[DFT (r2SCAN)] anatase TiO2 [I41/amd], F on O's site next to interstitial H, charge +2, atom: F with 3 Ti at 2.07 to 2.22 Å and 2 O at 2.48 Å, part of the defect: ground-state partial charge on fluorine from Bader analysis = -0.77 e
[r2SCAN on r2SCAN+rVV10 geometries] bare W(110) slab, F atom (in F5Mo; bonded to Mo) of the adsorbed product of the step MoF6 → MoF5* + F*, adsorbate coverage of 0.88 per nm² (remark: the product may have lower forms): Bader effective charge of fluorine in the ground state = -0.62 e, q_Bader(F) with the core hole (hole charge included) = 0.02 e, change in adsorbate Bader electron population from the ground state to the core-hole state (overestimates electron transfer) = 0.86
[r2SCAN on r2SCAN+rVV10 geometries] amorphous Al2O3 with 7.2 F atoms/nm², surface F atom (bonded to Al; accepting an H bond from F; 0.4 Å above the adsorbate-free surface's top heavy atom) beside intact adsorbed HF, adsorbate coverage of 0.90 per nm² (remark: one small patch, and a learned potential made the glass; the surface is metastable, as it has a lower form; at best metastable, as a reacted form is lower; a bond of the surface opens): Bader effective charge of fluorine in the ground state = -0.82 e, q_Bader(F) with the core hole (hole charge included) = 0.00 e
[r2SCAN on r2SCAN+rVV10 geometries] amorphous SiO2 with 4.1 OH per nm², F atom (in F5W; bonded to W; one of 5 alike) of reacted WF6 (split into F5W (on O) and F (on Si)), coverage 0.69 per nm² (remark: one small patch, and a learned potential made the glass; the surface is metastable, as it has a lower form; other products may be lower; less sure, as electrons probably drifted into a level that the hole pulls down): q_Bader(F) with the core hole (hole charge included) = 0.07 e, change in adsorbate Bader electron population from the ground state to the core-hole state (overestimates electron transfer) = 0.20
[r2SCAN on r2SCAN+rVV10 geometries] Ru(0001) with one hcp-bound O atom per four top-layer Ru atoms (2×2 periodicity), F atom (in F3S; bonded to S; one of 3 alike) of reacted SF4 (split into F3S (on Ru) and F (on Ru)), adsorbate coverage of 0.99 per nm² (remark: other products may be lower): Bader effective charge of fluorine in the ground state = -0.67 e, q_Bader(F) with the core hole (hole charge included) = 0.00 e, change in adsorbate Bader electron population from the ground state to the core-hole state (overestimates electron transfer) = 0.74
[DFT (r2SCAN)] Al [Fm-3m], bound vacancy–fluorine pair, F at a site neighboring 3 Al: Bader charge on F = -1.04 e, Bader atomic volume of fluorine = 11.8 Å³
[r2SCAN on r2SCAN+rVV10 geometries] (111)-oriented CoSi2 with a bare surface ending in the atomic planes Si, Co, Si, F atom (bonded to Si of the surface; one of 2 alike) of reacted F2 (split into 2 × F (on Si)), adsorbate coverage of 0.91 per nm² (remark: other products may be lower): Bader effective charge of fluorine in the ground state = -0.85 e, q_Bader(F) with the core hole (hole charge included) = -0.08 e, change in adsorbate Bader electron population from the ground state to the core-hole state (overestimates electron transfer) = 0.25
[DFT (r2SCAN)] BaF2 [Fm-3m], C1 (fluorite) crystal structure: Bader charge of F (on the site beside 4 Ba and 6 F) = -0.86 e, Bader charge of Ba (on the site beside 8 F) = 1.71 e
[DFT (r2SCAN)] HfN [Fm-3m], F hopping between interstitial positions, at the top of the highest barrier on the 3D diffusion pathway, 2 Hf and 2 N neighboring F: Bader charge on F = -0.80 e, Bader atomic volume of fluorine = 7.8 Å³
[r2SCAN on r2SCAN+rVV10 geometries] bare Cu(111) slab, F atom (bonded to C; one of 3 alike) of intact adsorbed CF3COOH, adsorbate coverage of 1.14 per nm²: Bader effective charge of fluorine in the ground state = -0.65 e
[DFT (r2SCAN)] excess fluorine atom in a-WN, in one cell, at the most stable site, with nearby atoms W 2.04, W 2.04, N 2.32, N 2.34 Å away (remark: a learned potential made the glass): F Bader charge = -0.72 e, partial atomic volume Ω_F (rough estimate) = 5.0 Å³, maximum atomic displacement in the host (occurring for N) = 0.27 Å
[DFT (r2SCAN)] a-HfO2/a-SiO2 between TiN(001) electrodes with 1.7 extra O atoms per nm², added F atom (bonded to 1 Ti at 1.98 Å and 1 Hf at 2.14 Å with an angle of 103°; 1.8 Å into the amorphous HfO2 from the electrode's outer plane) at interstitial F (1.8 Å into the amorphous HfO2 from the electrode's outer plane) in a stack (remark: one small model of the interface; includes a wider rearrangement of the stack): Bader atomic charge QB(F) in the electronic ground state = -0.78 e, electron gain on the core-hole atom in bands within about 1 eV of the Fermi level = 0.00
[DFT (r2SCAN)] Al2Au [Fm-3m], V_Al–F complex, F at a site neighboring 1 Al: Bader charge on F = -0.87 e, Bader atomic volume of fluorine = 13.2 Å³
[r2SCAN on r2SCAN+rVV10 geometries] β-Si3N4 (0001) facet functionalized with NH2 at 6.0/nm² and NH at 6.0/nm², F atom (in F5H5HfN3W; bonded to W and Hf) of the adsorbed product of the step Hf-N-H* + WF6 → Hf-N-WF5* + HF (earlier: HfCl4 binds at N-H and loses Cl as HCl, then NH3 replaces the grafted group's Cl with NH2, releasing HCl (three times)), adsorbate coverage of 0.67 per nm² (remark: the product may have lower forms): Bader effective charge of fluorine in the ground state = -0.73 e, q_Bader(F) with the core hole (hole charge included) = -0.01 e, change in adsorbate Bader electron population from the ground state to the core-hole state (overestimates electron transfer) = 0.20
[r2SCAN on r2SCAN+rVV10 geometries] hydroxylated m-ZrO2(-111) at a bridging OH coverage of 4.5 nm⁻², F atom (bonded to Zr of the surface; F-surface Zr 2.20 Å) of reacted NF3 (split into NO (with O from the slab, with no bond to the surface) and 3 × F (on Zr)), adsorbate coverage of 0.75 per nm² (remark: other products may be lower): Bader effective charge of fluorine in the ground state = -0.63 e
[DFT (r2SCAN)] Mo3Si [Pm-3n], F hopping between interstitial positions, at the top of the highest barrier on the 3D diffusion pathway, 3 Mo and 2 Si neighboring F: Bader charge on F = -0.86 e, Bader atomic volume of fluorine = 7.6 Å³